Simulation summary

## Al$_2$CuNi in Cmme
LDA results
remark: doubtful: it includes the strain energy of another functional's geometry
formation energy: -0.40 eV/atom

## CsHgGaF6 in P312
HSE06 results
formation energy: -2.43 eV/atom

## Ge$_3$O$_8$Ru in Immm
MS2 results
remark: doubtful: it includes the strain energy of another functional's geometry
formation energy: -1.64 eV/atom

## AsRb$_2$Tl in Amm2
r2SCAN results
formation energy: -0.41 eV/atom

## Mg2PtO4 in Cmmm
RPA@r²SCAN results
formation energy: -2.00 eV/atom

## Br$_6$Cs$_2$Ta in Fm$\bar{3}$m
HSE06 results
formation energy: -1.49 eV/atom

## CuHfZr$_2$ in P4/mmm
WC results
formation energy: -0.11 eV/atom

## tetragonal Ba2Y2O4IBr in P4mm, No. 99
HSE06 results
formation energy: -2.96 eV/atom

## PbSSeZn in P2/m
OFR2 results
remark: doubtful: it includes the strain energy of another functional's geometry
formation energy: -0.40 eV/atom

## IrNiPtSi$_3$ in Pmm2
optB88-vdW results
remark: doubtful: it includes the strain energy of another functional's geometry
formation energy: -0.27 eV/atom

## MnTaMoIr in F-43m
r2SCAN results
remark: doubtful
formation energy: -0.33 eV/atom

## Fe$_4$NiPt$_3$ in Pmmm
MACE-MPA-0 (machine-learned potential) results
formation energy: -0.19 eV/atom

## Al$_8$Cu$_3$PtRu$_4$ in Amm2
PBEsol results
formation energy: -0.60 eV/atom

## Y2SeH4 in R-3m
MACE-MPA-0 (machine-learned potential) results
formation energy: -1.04 eV/atom

## SrMgAg2In2 in P-3m1
r²SCAN+SOC results
formation energy: -0.33 eV/atom

## Ba$_2$GeMg$_6$Si$_2$ in Cm
HSE06 results
remark: doubtful: it includes the strain energy of another functional's geometry
formation energy: -0.30 eV/atom